AlCoNiCu [Pmmm] by HSE => total magnetic moment per atom 0.42 μB per atom
K2NiO2(110) surface [I4/mmm], 5.5 Å film by r2SCAN+rVV10 => total magnetic moment per atom 0.40 μB per atom
MnPdCo5Ni [Amm2] by r²SCAN => total magnetic moment per atom 1.75 μB per atom
LaCo2(11-20) surface [P6/mmm], 5.8 Å film by PBEsol+SOC => total magnetic moment per atom 0.75 μB per atom